With r²SCAN, we obtain for Ti₄Au₄AlIn₃ (space group Imm2, #44) a formation enthalpy of -0.37 eV/atom.
Calculations on a (112̄0) slab of YSc₂Pd₄Zn (space group R3̄m, #166) (4.6 Å thick layer) with PET-OMAD-S (machine-learned potential) yield a surface energy per unit area of 1.12 J/m².